Calculated properties

Formula & Theory & Remark & Work per unit area to separate the interface into two free surfaces [J m-2] \\
\hline
VN (100)/SrIn$_{2}$O$_{4}$ (100) stack & r²SCAN+rVV10 & this method failed a lab check: work of separation & 1.61 \\